## monoclinic Y2PtZrO6 [Cm]
r²SCAN results
bulk modulus B: 177 GPa

## MgZrSe3 [P21/m]
r2SCAN+rVV10 results
volumetric mass density: 4.90 g/cm^3
decomposition energy (negative if stable): 13 meV per atom
cohesive energy Ec: 4.70 eV atom⁻¹

## Ba3Si(BF4)4F6 [P1]
r²SCAN results
volumetric mass density: 3.91 g/cm^3
decomposition energy (negative if stable): 9 meV per atom
cohesive energy Ec: 5.41 eV atom⁻¹

## Sc2Re [R-3m]
r²SCAN results
magnetic moment: 0.30 μ_B/atom

## Co2Sn2Ge [Pmma]
r²SCAN results
cell volume per atom: 18.3 A^3/atom

## orthorhombic Ta2MoN5 [Pnn2]
r²SCAN results
heat of formation: -0.93 eV atom⁻¹

## Mn2Be [I4/mcm]
r²SCAN results
heat of formation: -0.08 eV atom⁻¹

## orthorhombic Mn3Zn2Ge5 [Cmcm]
r²SCAN results
volumetric mass density: 6.29 g/cm^3
decomposition energy (negative if stable): 48 meV per atom
cohesive energy Ec: 3.25 eV atom⁻¹
DOS at EF: 0.27 per eV per atom

## orthorhombic Pd8As [Cmmm]
r²SCAN results
magnetic moment: 0.00 μ_B/atom

## rhombohedral Cs7Pb7O9(BO3) [R3]
HSE results
theoretical electronic band gap: 2.73 eV

## Cs2AuBi [Cmcm], (112) surface
r²SCAN results
surface energy σ: 0.20 J/m²

## La5Cr5O14 [C2/c]
the RPA on the spins' coupling (on r2SCAN+U's orbitals) results
FM stabilisation energy in the random-phase approximation (RPA): -201 meV per magnetic atom

## orthorhombic CsSrI3 [Pnma]
r²SCAN results
shear modulus G: 8 GPa
Young's modulus: 21 GPa

## orthorhombic AuGe2O3(BO3) [Pnna]
r²SCAN results
heat of formation: -1.62 eV atom⁻¹

## orthorhombic Mo2O3 [Immm]
r2SCAN+U results
maximum local moment m_max: 1.71 μ_B
μ0M: 0.00 T
E(lowest non-FM order) − E(FM): -233.5 meV per magnetic atom

## rhombohedral Zn2AuInO4(11-20) [R3m]
r²SCAN results
IP: 4.89 eV

## tetragonal SrB4O7 [P4_12_12]
G0W0 from r2SCAN, before the exciton results
theoretical fundamental gap from G0W0 without electron–hole interaction: 10.74 eV

## orthorhombic NaTlRhMo2O3(PO4)3 [Pmn2_1]
r2SCAN+U results
bulk modulus B: 130 GPa

## triclinic ZnGa2O2 [P-1]
r²SCAN results
volumetric mass density: 5.49 g/cm^3
decomposition energy (negative if stable): 34 meV per atom
cohesive energy Ec: 3.95 eV atom⁻¹
DOS at EF: 0.05 per eV per atom

## tetragonal Ti2MnFeRuCu [P4/nmm]
r²SCAN results
heat of formation: -0.31 eV atom⁻¹

## o-P2O5
r2SCAN+rVV10 results
magnetic moment: 0.00 μ_B/atom

## tetragonal Fe3Rh4In [P4/mmm]
r²SCAN results
bulk modulus B: 199 GPa

## monoclinic Au2SbO3 [P2_1/c]
r2SCAN+rVV10 results
volumetric mass density: 11.74 g/cm^3
decomposition energy (negative if stable): 51 meV per atom
cohesive energy Ec: 4.01 eV atom⁻¹
DOS at EF: 0.14 per eV per atom

## orthorhombic Ru3O8 [Pmna]
r²SCAN results
theoretical electronic band gap: 0.00 eV